DFT results

Formula & Space group & System & Theory & Result \\
\hline
VSnSe4 & P2/m & -3% uniaxial strain along [010] & r²SCAN & magnetic moment 0.00 μB/atom \\
orthorhombic CoRu$_{2}$Si$_{6}$ & Immm & - & SCAN & density of states within about 0.2 eV of the Fermi level 0.290 states/eV per atom \\